Simulation summary

formula  symmetry  system  method  formation energy [eV per atom]
SrZr0.25Ru0.75O3  Pnma  random alloy  r2SCAN meta-GGA  -2.44